formula, system, theory, remark, "energy difference from the polar Pca2_1 film, E − E_film(Pca2_1) [meV per formula unit]"
"Ga-doped m-ZrO₂ (P21/c), 6.25 cat% Ga, with 1.56% compensating O vacancies", "polar-phase (001) in-plane lattice, ε∥ = -3%, this phase in its lowest-energy epitaxial orientation, single quasirandom Zr₃₀Ga₂O₆₃ supercell", LDA, not checked against measurements, -23.1